Calculated properties

According to LDA, CsRbZrCl6 (F-43m) (remark: doubtful: it includes the strain energy of another functional's geometry) has a formation energy of -2.2 eV/atom.

According to LDA, a sheet of AlB5N6 (Cm) (1 layer) has a calculated smallest direct gap of 3.119 eV.